Computed values

[DFT-r2SCAN] GdRh2S (No. 63): site magnetic moment (max.) = 6.99 Bohr magnetons, net magnetization = 0.00 T, abs(P(EF)) = 0.0 %, magnetic energy difference ΔE = E_other − EFM (lowest-energy other order) = 0.0 meV per magnetic atom
[r²SCAN+U] Na7Mn2Cl9F2 (C2/m): site magnetic moment (max.) = 4.20 Bohr magnetons, net magnetization = 0.00 T, magnetic energy difference ΔE = E_other − EFM (lowest-energy other order) = -22 meV per magnetic atom
[DFT-r2SCAN] Pu5Nb2O12 (No. 12) (remark: the magnetic order is undecided): site magnetic moment (max.) = 4.27 Bohr magnetons, net magnetization = 1.02 T, abs(P(EF)) = 100 %, magnetic energy difference ΔE = E_other − EFM (lowest-energy other order) = 1 meV per magnetic atom
[r²SCAN+U] V2OBr2 (Fddd): site magnetic moment (max.) = 2.16 Bohr magnetons, net magnetization = 0.00 T, magnetic energy difference ΔE = E_other − EFM (lowest-energy other order) = -118 meV per magnetic atom
[DFT-PBE] KBaUTe3 (No. 12): site magnetic moment (max.) = 2.73 Bohr magnetons, net magnetization = 0.15 T, abs(P(EF)) = 100 %, magnetic energy difference ΔE = E_other − EFM (lowest-energy other order) = 1 meV per magnetic atom
[DFT-r2SCAN] KVNiAs2 (No. 129): site magnetic moment (max.) = 1.30 Bohr magnetons, net magnetization = 0.00 T, abs(P(EF)) = 0.0 %, magnetic energy difference ΔE = E_other − EFM (lowest-energy other order) = -69 meV per magnetic atom
[r²SCAN+U] sodium trifluoromanganate (NaMnF3) (No. 62): site magnetic moment (max.) = 4.25 Bohr magnetons, net magnetization = 0.00 T, magnetic energy difference ΔE = E_other − EFM (lowest-energy other order) = -22 meV per magnetic atom
[DFT-r2SCAN] Li3Co2Ga4 (No. 164): site magnetic moment (max.) = 0.77 Bohr magnetons, net magnetization = 0.00 T, abs(P(EF)) = 0.0 %, magnetic energy difference ΔE = E_other − EFM (lowest-energy other order) = -19 meV per magnetic atom
[DFT-r2SCAN] NaCoAs (No. 129) (remark: the magnetic order is undecided): site magnetic moment (max.) = 1.16 Bohr magnetons, net magnetization = 0.00 T, abs(P(EF)) = 0.0 %, magnetic energy difference ΔE = E_other − EFM (lowest-energy other order) = -1 meV per magnetic atom
[DFT-r2SCAN] V2IrSi (No. 40): site magnetic moment (max.) = 0.50 Bohr magnetons, net magnetization = 0.00 T, abs(P(EF)) = 0.0 %, magnetic energy difference ΔE = E_other − EFM (lowest-energy other order) = -6 meV per magnetic atom
[DFT-r2SCAN] Ba2FeP2 (No. 72) (remark: the magnetic order is undecided): site magnetic moment (max.) = 3.13 Bohr magnetons, net magnetization = 0.00 T, abs(P(EF)) = 0.0 %, magnetic energy difference ΔE = E_other − EFM (lowest-energy other order) = -2 meV per magnetic atom
[r²SCAN+U] orthorhombic perovskite lanthanum manganese oxide: site magnetic moment (max.) = 3.51 Bohr magnetons, net magnetization = 0.77 T, abs(P(EF)) = 100 % [measured: ordered moment = 3.7 μB (orthorhombic, for Mn, 4.2 K)]
[r²SCAN+U] Ac2MnMoO6 (No. 2): site magnetic moment (max.) = 4.16 Bohr magnetons, net magnetization = 0.00 T, magnetic energy difference ΔE = E_other − EFM (lowest-energy other order) = -17 meV per magnetic atom
[r²SCAN+U] RbInCrF4 (Cccm): site magnetic moment (max.) = 2.90 Bohr magnetons, net magnetization = 0.00 T, magnetic energy difference ΔE = E_other − EFM (lowest-energy other order) = -4 meV per magnetic atom
[DFT-r2SCAN] Y2Co7 (No. 166): site magnetic moment (max.) = 1.88 Bohr magnetons, net magnetization = 0.92 T, abs(P(EF)) = 65 % [measured: Y2Co7 (phase not stated): saturation moment per atom = 0.822 μB]
[DFT-r2SCAN] double perovskite Sr2CoIrO6 (C2/m): site magnetic moment (max.) = 2.80 Bohr magnetons, net magnetization = 0.58 T, abs(P(EF)) = 100 %, magnetic energy difference ΔE = E_other − EFM (lowest-energy other order) = 48 meV per magnetic atom
[DFT-r2SCAN] U6Se5S7 (No. 38) (remark: the magnetic order is undecided): site magnetic moment (max.) = 1.95 Bohr magnetons, net magnetization = 0.35 T, abs(P(EF)) = 100 %
[DFT-r2SCAN] AcCo2Ge2 (No. 139): site magnetic moment (max.) = 1.16 Bohr magnetons, net magnetization = 0.00 T, abs(P(EF)) = 0.0 %, magnetic energy difference ΔE = E_other − EFM (lowest-energy other order) = -16 meV per magnetic atom
[DFT-PBE] Hf2FeCoAs2 (I-42d): site magnetic moment (max.) = 0.88 Bohr magnetons, net magnetization = 0.11 T, abs(P(EF)) = 85 %, magnetic energy difference ΔE = E_other − EFM (lowest-energy other order) = 21 meV per magnetic atom
[DFT-r2SCAN] LaGdAu (No. 107): site magnetic moment (max.) = 7.36 Bohr magnetons, net magnetization = 1.17 T, abs(P(EF)) = 17 %, magnetic energy difference ΔE = E_other − EFM (lowest-energy other order) = 42 meV per magnetic atom
[DFT-r2SCAN] V2Os3Si (No. 164): site magnetic moment (max.) = 0.55 Bohr magnetons, net magnetization = 0.00 T, abs(P(EF)) = 0.0 %, magnetic energy difference ΔE = E_other − EFM (lowest-energy other order) = -13 meV per magnetic atom
[DFT-r2SCAN] ScMn3FePt5 (No. 109) (remark: the magnetic order is undecided): site magnetic moment (max.) = 3.98 Bohr magnetons, net magnetization = 0.00 T, abs(P(EF)) = 0.0 %, magnetic energy difference ΔE = E_other − EFM (lowest-energy other order) = -72 meV per magnetic atom
[DFT-PBE] trimanganese carbide (Mn3C) (No. 62): site magnetic moment (max.) = 0.70 Bohr magnetons, net magnetization = 0.00 T, abs(P(EF)) = 0.0 %, magnetic energy difference ΔE = E_other − EFM (lowest-energy other order) = -3 meV per magnetic atom
[DFT-PBE] NiNbF6 (No. 148): site magnetic moment (max.) = 1.33 Bohr magnetons, net magnetization = 0.10 T, abs(P(EF)) = 100 %, magnetic energy difference ΔE = E_other − EFM (lowest-energy other order) = 35 meV per magnetic atom